We ran r²SCAN+rVV10 on InMo3Te3 in P63/m and found that its optical reflectivity R at 450 nm is 50 %, its optical reflectivity R at 550 nm is 50 %, its optical reflectivity R at 633 nm is 49 % and its optical reflectivity R at 650 nm is 48 %. We ran r²SCAN on SrLaScO4 in I4mm and found that its energy offset between the first and second valence bands is 0.00 eV. When CaCu3Ir4O12 in Im-3 is calculated with r²SCAN, the bare conduction-electron plasma energy Ep is 1.69 eV, the absorptance averaged over the solar spectrum in the opaque limit is 68 %, the T_vis of a 10 nm film is 59 % and the average interband ε₂ between 800 and 2500 nm is 11. When Tl2CdFeCl6 in P4mm is calculated with HSE, the computed direct band gap is 3.00 eV and the computed E_gap with SO coupling is 3.00 eV.